Simulation summary

- tetragonal BrClPb [P4/nmm, No. 129]: DFT (LDA) electron effective mass 0.45 m_e